Computed values

compound, system, functional, remark, energy of the molecule beside the bond before it reacts (relative to the free gas and the empty glass) [eV]
hydrogenated amorphous silicon carbonitride (SiCN:H) with 39% H (modelled as Si36N22C28H54), "reaction Si-CH3 + H2S → Si-SH + CH4 of one molecule with one Si-CH3 bond, at one 1.85 Å bond picked as typical, with the attacked Si bonded to 1 H, 2 N and 1 C, and the leaving C to 3 H and 1 Si at angles of 110°, 111° and 111° to the bond", r2SCAN on r2SCAN+rVV10 geometries, not checked against measurements; the glass is a bond-switching model, -0.19
Si42C10O64 model of amorphous silicon oxycarbide containing 9 at.% carbon and no hydrogen, "reaction Si-C + H2 → Si-H + H-C of one molecule with one Si-C bond, local environment of one typical 1.89 Å bond: 2 O and 2 C around the attacked Si, 4 Si around the leaving C, whose remaining bonds make 84°, 103° and 112° with that bond", rev-vdW-DF2 on r2SCAN+rVV10 geometries, not checked against measurements; the glass is a bond-switching model, 0.29
porous methylated silica glass (SiCOH) containing two CH3 groups per three Si (modeled by Si27C18O45H54), "reaction Si-O + HF → Si-F + H-O of one molecule with one Si-O bond, scissile bond of 1.64 Å chosen to give a low-energy transition structure, attacked Si center bearing 3 O and 1 C, departing O 2-fold coordinated by Si with a bond angle of 128°", r2SCAN+rVV10, not checked against measurements; the glass is a bond-switching model, -0.39
"a-SiC:H (42 at.% H, Si40C44H60)", "reaction Si-Si + H2 → Si-H + H-Si of one molecule with one Si-Si bond, cleaving one typical 2.28 Å bond, attacked Si center with 2 C and 2 Si ligands, leaving Si with 3 C and 1 Si, angles to the bond at the leaving atom 103°, 112° and 117°", rev-vdW-DF2 on r2SCAN+rVV10 geometries, not checked against measurements; the glass is a bond-switching model, 0.16
amorphous SiBCN with 8% H (modelled as Si28B24N54C8H10), "reaction B-N + H2 → B-H + H-N of one molecule with one B-N bond, at one 1.4 Å bond picked as typical, with the attacked B bonded to 2 N and 1 C, and the leaving N to 1 H, 1 B and 1 Si at angles of 120° and 123° to the bond", rev-vdW-DF2 on r2SCAN+rVV10 geometries, not checked against measurements; the glass is a bond-switching model; this glass's gap and easiest reactions may be those of defects, -0.14
phosphosilicate glass with one P to eight Si (modelled as Si32P4O74), "reaction P=O + HF → P(F)-OH of one molecule with one P=O bond, at one 1.46 Å bond picked for a low transition state, with the attacked P bonded to 4 O, and the double bond's O to 1 P", PBE0-D3(BJ) on r2SCAN+rVV10 geometries, not checked against measurements; the glass is a bond-switching model, -0.48
OSG (SiCOH) with one methyl group per Si atom (modeled as Si22C22O33H66), "reaction Si-CH3 + H2 → Si-H + CH4 of one molecule with one Si-CH3 bond, scission of one 1.85 Å bond chosen for its low-energy product, with 3 O and 1 C around the attacked silicon and 3 H and 1 Si around the leaving carbon, whose other bonds lie 110°, 110° and 113° from it", rev-vdW-DF2 on r2SCAN+rVV10 geometries, not checked against measurements; the glass is a bond-switching model, 0.08
amorphous SiO2 with one OH group to six Si (modelled as Si36O75H6), "reaction Si-OH + NH3 → Si-NH2 + H2O of one molecule with one Si-OH bond, at one 1.61 Å bond picked as typical, with the attacked Si bonded to 4 O, and the leaving O to 1 H and 1 Si at an angle of 119° to the bond", rev-vdW-DF2 on r2SCAN+rVV10 geometries, not checked against measurements; the glass is a bond-switching model, -0.48
Si4O5N2 with an amorphous structure, "reaction Si-O + NH3 → Si-NH2 + H-O of one molecule with one Si-O bond, single typical site: bond length 1.61 Å, Si under attack with 3 O and 1 N neighbors, departing O with 2 Si neighbors and a bond angle of 131°", PBE0-D3(BJ) on r2SCAN+rVV10 geometries, not checked against measurements; a learned potential made the glass, -0.05
fluorinated silicate glass (SiOF) containing 7 at.% F (Si36F8O68 cell), "reaction Si-O + NH3 → Si-NH2 + H-O of one molecule with one Si-O bond, for one representative 1.62 Å Si–O bond, attacked Si coordinated by 4 O, leaving O by 2 Si, Si–O–Si angle 141°", r2SCAN on r2SCAN+rVV10 geometries, not checked against measurements; the glass is a bond-switching model, -0.24
organosilicate glass (SiCOH) with one methyl group to three Si (modelled as Si30C10O55H30), "reaction Si-O + HF → Si-F + H-O of one molecule with one Si-O bond, at one 1.63 Å bond picked for a low product, with the attacked Si bonded to 3 O and 1 C, and the leaving O to 2 Si at an angle of 151° to the bond", r2SCAN on r2SCAN+rVV10 geometries, not checked against measurements; the glass is a bond-switching model, 0.00
Si-rich a-SiN:H with 13 at.% H (Si52N56H16 model), "reaction Si-H + HF → Si-F + H2 of one molecule with one Si-H bond, cleavage of one typical 1.47 Å bond between the attacked Si (bonded to 1 H, 3 N) and H (bonded to 1 Si)", PBE0-D3(BJ) on r2SCAN+rVV10 geometries, not checked against measurements; the glass is a bond-switching model, 0.27
"a-SiOₓ (x = 1.75, Si40O70 model)", "reaction Si-Si + HF → Si-F + H-Si of one molecule with one Si-Si bond, cleaving one typical 2.38 Å bond, attacked Si center with 3 O and 1 Si ligands, leaving Si with 3 O and 1 Si, angles to the bond at the leaving atom 109°, 110° and 117°", r2SCAN+rVV10, not checked against measurements; the glass is a bond-switching model, -0.38
Hf2Si2O5N2 with an amorphous structure, "reaction Si-N + H2O → Si-OH + H-N of one molecule with one Si-N bond, at one 1.78 Å bond picked for a low transition state and for a low product, with the attacked Si bonded to 3 O and 1 N, and the leaving N to 3 Si at angles of 116° and 120° to the bond", r2SCAN on r2SCAN+rVV10 geometries, not checked against measurements; a learned potential made the glass; the search is unsure in glasses with a metal, -0.19
"borophosphosilicate glass (Si28B6P4O75, B:P:Si = 3:2:14)", "reaction Si-O + H2O → Si-OH + H-O of one molecule with one Si-O bond, for one representative 1.64 Å Si–O bond, attacked Si coordinated by 4 O, leaving O by 2 Si, Si–O–Si angle 128°", r2SCAN+rVV10, not checked against measurements; the glass is a bond-switching model, -0.52
Al2SiO5 with an amorphous structure, "reaction Si-O + NH3 → Si-NH2 + H-O of one molecule with one Si-O bond, at one 1.61 Å bond of the attacked SiO4 unit, selected for low transition-state energy, the leaving O bridging 1 Si and 1 Al at an angle of 122°", r2SCAN+rVV10, not checked against measurements; a learned potential made the glass; other bonds change too; the search is unsure in glasses with a metal, -0.73
SiO2 with an amorphous structure, "reaction Si-O + NH3 → Si-NH2 + H-O of one molecule with one Si-O bond, breaking one 1.63 Å bond, chosen for its low saddle-point energy, between an attacked Si with 4 O ligands and a leaving O linking 2 Si at an angle of 143°", PBE0-D3(BJ) on r2SCAN+rVV10 geometries, not checked against measurements; a learned potential made the glass; other bonds change too, -0.59
amorphous ZrSiO4, "reaction Si-O + H2O → Si-OH + H-O of one molecule with one Si-O bond, at one 1.58 Å bond picked as typical, with the attacked Si bonded to 4 O, and the leaving O to 1 Si and 1 Zr at an angle of 140° to the bond", r2SCAN on r2SCAN+rVV10 geometries, not checked against measurements; a learned potential made the glass; other bonds change too; the search is unsure in glasses with a metal, -0.82
Si2N2O with an amorphous structure, "reaction Si-N + HF → Si-F + H-N of one molecule with one Si-N bond, bond selected as typical, Si–N distance 1.75 Å, first shell of 4 N for the attacked Si and 3 Si for the leaving N, Si–N–Si angles involving the bond 109°, 121°", rev-vdW-DF2 on r2SCAN+rVV10 geometries, not checked against measurements; a learned potential made the glass, -0.33
OSG network (SiCOH) of composition Si32C16O48H32 whose bridging units are 25% CH2, "reaction Si-C + HF → Si-F + H-C of one molecule with one Si-C bond, one representative site, d(Si–C) = 1.86 Å, attacked Si bound to 2 O + 2 C, leaving C to 2 H + 2 Si, ∠Si–C–X = 107°, 110°, 115°", rev-vdW-DF2 on r2SCAN+rVV10 geometries, not checked against measurements; the glass is a bond-switching model, -0.46
MgSiO3 with an amorphous structure, "reaction Mg-O + HF → Mg-F + H-O of one molecule with one Mg-O bond, at one 2.02 Å bond picked for a low product, with the attacked Mg bonded to 5 O, and the leaving O to 1 Si and 2 Mg at angles of 91° and 137° to the bond", r2SCAN on r2SCAN+rVV10 geometries, not checked against measurements; a learned potential made the glass; other bonds change too; the search is unsure in glasses with a metal; counted from a lower form of the glass, -1.01
amorphous GeO2, "reaction Ge-O + H2O → Ge-OH + H-O of one molecule with one Ge-O bond, at one 1.75 Å bond picked as typical, with the attacked Ge bonded to 4 O, and the leaving O to 2 Ge at an angle of 122° to the bond", r2SCAN+rVV10, not checked against measurements; a learned potential made the glass; other bonds change too, -0.62
Si44N62H26 model of a-SiN:H with 20% hydrogen content, "reaction Si-H + H2S → Si-SH + H2 of one molecule with one Si-H bond, cleavage of one typical 1.48 Å bond between the attacked Si (bonded to 2 H, 2 N) and H (bonded to 1 Si)", r2SCAN+rVV10, not checked against measurements; the glass is a bond-switching model; other bonds change too, 0.94